DFT results

tetragonal copper zinc chromium sulfide (CuZnCr4S8) (I-4m2) was studied in PBEsol+DMFT, where its largest persistent d-electron local moment in the paramagnet equals 2.951 μ_B and its largest instantaneous d-shell magnetic moment equals 3.210 μ_B.